{"compound": "Ir", "space_group": "Fm3̄m", "system": "triangular 15-atom Ir island on the (111) surface, unreconstructed, monolayer-high, unfaulted stacking, 6×6 supercell, B-type step edges (triangular microfacets)", "method": "GGA-PBEsol", "lowering of its energy by relaxation [eV]": 2.13, "mean bond length within the island [Å]": 2.623, "mean height above the clean terrace [Å]": 2.14}